DFT results

crystal; symmetry; system; method; remark; specific surface energy [J/m^2]
Al₂O₆W; P3̄1m, no. 162; (112̄0) surface, film thickness 9.5 Å; PET-OMAD-S (machine-learned potential); -; 1.41
La₂Sc₃; R3̄m, no. 166; (112̄0) surface, film thickness 6.8 Å; r2SCAN+SOC; doubtful: it includes the strain energy of another functional's geometry; 1.07
RuCo2Al; Fm-3m; (110) surface, 8.2 Å film; r²SCAN; doubtful; 2.39
CaInLaZn; F4̄3m, no. 216; (110) surface, film thickness 10.7 Å; HSE06; doubtful: it includes the strain energy of another functional's geometry; 0.79
NaPSe3; P-1; (100) surface, 5.9 Å film; PBEsol+D3(BJ); doubtful: it includes the strain energy of another functional's geometry; 0.32
ScPdIn2; Cmcm; (001) surface, 7.3 Å film; PBEsol; -; 1.39
CsCdInP2; C2/m; (100) surface, 6.8 Å film; MACE-MPA-0+D3(BJ) (machine-learned potential); -; 0.44
AuSbSn; P2₁3, no. 198; (001) surface, film thickness 13.3 Å; LDA; doubtful: it includes the strain energy of another functional's geometry; 0.53